At the DFT (LDA) level, NiMgP [P4/nmm, no. 129] shows a formation energy per atom of -0.6 eV/atom.